Computed values

Q: What does r2SCAN+rVV10 give for neutral antisite selenium on the molybdenum sublattice (site 3 of 4) in ordered MoSe1.25Te0.75 (Pm) (24-atom host supercell)?
A: The calculated HOMO-LUMO energy gap ΔEHL is 0.000 eV.

Task: estimate the r2SCAN+D3(BJ) result for a neutral tellurium monovacancy (site 3 of 5) in TiPt4Se5Te5 (P3m1) (45-atom host supercell).
Answer: mean radial displacement of the defect's first coordination shell (positive outward) -0.088 Å and largest host-atom relaxation distance 0.209 Å